amorphous Al43Ge42Si10Ga5 oxide | r²SCAN+rVV10 (remark: a learned potential made the glass) | Cahill minimum lattice thermal conductivity at 300 K 1.0 W/(m·K) | Cahill–Pohl κ_min in the high-temperature limit 1.2 W/(m·K) | P-wave velocity V_P 5.58 km s⁻¹ | transverse sound velocity 3.12 km s⁻¹
amorphous SiO2-CaO-P2O5-TiO2 (16.5 mol% CaO, 6.2 mol% TiO2 and 3.1 mol% P2O5, balance SiO2) | r²SCAN+rVV10 (remark: a learned potential made the glass) | Cahill minimum lattice thermal conductivity at 300 K 0.98 W/(m·K) | Cahill–Pohl κ_min in the high-temperature limit 1.1 W/(m·K) | P-wave velocity V_P 5.34 km s⁻¹ | transverse sound velocity 3.16 km s⁻¹
amorphous Ti80Nb20 oxide | r²SCAN+rVV10 (remark: a learned potential made the glass) | Cahill minimum lattice thermal conductivity at 300 K 1.1 W/(m·K) | Cahill–Pohl κ_min in the high-temperature limit 1.3 W/(m·K) | P-wave velocity V_P 5.96 km s⁻¹ | transverse sound velocity 3.23 km s⁻¹
amorphous Sn0.6In0.26Ga0.14O1.8 | r²SCAN+rVV10 (remark: a learned potential made the glass) | Cahill minimum lattice thermal conductivity at 300 K 0.95 W/(m·K) | Cahill–Pohl κ_min in the high-temperature limit 1.1 W/(m·K) | P-wave velocity V_P 5.20 km s⁻¹ | transverse sound velocity 2.61 km s⁻¹
amorphous Se42As35Ge23 | r²SCAN+rVV10 (remark: a learned potential made the glass; its conductivities tend to be high) | Cahill minimum lattice thermal conductivity at 300 K 0.30 W/(m·K) | Cahill–Pohl κ_min in the high-temperature limit 0.30 W/(m·K) | P-wave velocity V_P 2.45 km s⁻¹ | transverse sound velocity 1.33 km s⁻¹
amorphous Te45Sb28Ge21Si6 | r²SCAN+rVV10 (remark: a learned potential made the glass; its conductivities tend to be high) | Cahill minimum lattice thermal conductivity at 300 K 0.28 W/(m·K) | Cahill–Pohl κ_min in the high-temperature limit 0.28 W/(m·K) | P-wave velocity V_P 2.46 km s⁻¹ | transverse sound velocity 1.33 km s⁻¹
amorphous Te36Sb27Ge22Sn15 | r²SCAN+rVV10 (remark: a learned potential made the glass; its conductivities tend to be high) | Cahill minimum lattice thermal conductivity at 300 K 0.30 W/(m·K) | Cahill–Pohl κ_min in the high-temperature limit 0.30 W/(m·K) | P-wave velocity V_P 2.61 km s⁻¹ | transverse sound velocity 1.43 km s⁻¹
amorphous Ti0.22Te0.78O2 | r²SCAN+rVV10 (remark: a learned potential made the glass) | Cahill minimum lattice thermal conductivity at 300 K 0.64 W/(m·K) | Cahill–Pohl κ_min in the high-temperature limit 0.67 W/(m·K) | P-wave velocity V_P 3.46 km s⁻¹ | transverse sound velocity 1.94 km s⁻¹
amorphous Si0.78H0.22 (mass density 2.140 g cm⁻³) | r²SCAN+rVV10 (remark: a learned potential made the glass) | Cahill minimum lattice thermal conductivity at 300 K 1.1 W/(m·K) | Cahill–Pohl κ_min in the high-temperature limit 1.3 W/(m·K) | P-wave velocity V_P 7.14 km s⁻¹ | transverse sound velocity 4.09 km s⁻¹
amorphous PbO-Ga2O3-TeO2 (25 mol% Ga2O3 and 17.5 mol% TeO2, balance PbO) | r²SCAN+rVV10 (remark: a learned potential made the glass) | Cahill minimum lattice thermal conductivity at 300 K 0.48 W/(m·K) | Cahill–Pohl κ_min in the high-temperature limit 0.49 W/(m·K) | P-wave velocity V_P 2.80 km s⁻¹ | transverse sound velocity 1.52 km s⁻¹
amorphous Si0.53Ca0.47O1.19N0.23 | r²SCAN+rVV10 (remark: a learned potential made the glass) | Cahill minimum lattice thermal conductivity at 300 K 1.1 W/(m·K) | Cahill–Pohl κ_min in the high-temperature limit 1.3 W/(m·K) | P-wave velocity V_P 6.43 km s⁻¹ | transverse sound velocity 3.53 km s⁻¹
amorphous As39Se37Sb24 | r²SCAN+rVV10 (remark: a learned potential made the glass; its conductivities tend to be high) | Cahill minimum lattice thermal conductivity at 300 K 0.29 W/(m·K) | Cahill–Pohl κ_min in the high-temperature limit 0.29 W/(m·K) | P-wave velocity V_P 2.39 km s⁻¹ | transverse sound velocity 1.28 km s⁻¹